V3Cr2Rh (P4/mmm)
functional: r2SCAN
interband imaginary permittivity ε″ at 0.5 eV: 77
interband imaginary permittivity ε″ at 0.75 eV: 48
interband imaginary permittivity ε″ at 1 eV: 40
interband imaginary permittivity ε″ at 1.25 eV: 34
interband imaginary permittivity ε″ at 1.5 eV: 30
interband imaginary permittivity ε″ at 2 eV: 32

Ca2YZn3 (P4/mmm)
functional: r2SCAN
ħω_p (intraband, unscreened): 4.84 eV
smallest principal Drude plasma energy ħω_p: 4.29 eV
energy of the lowest plasmon mode: 12.05 eV
plasmonic figure of merit −ε′/ε″ at 633 nm: 0.24
solar absorptivity of the opaque material: 38 %
T_vis of a 10 nm film: 35 %

tetragonal ScTiRuRh (P4mm)
functional: r2SCAN
density of states at the Fermi energy: 0.25 per eV per atom

Fe3Ni2Pd (Cmmm)
functional: r2SCAN
Drude plasma energy ħΩ_p: 6.57 eV
v_F,rms: 6.06 ×10⁵ m/s
figure of merit ρ_0λ: 8.36 ×10⁻¹⁶ Ω m²
lowest Drude plasma frequency: 6.43 eV
Drude plasma energy (maximum over directions): 6.74 eV
ρλ product along the best axis: 7.78 ×10⁻¹⁶ Ω m²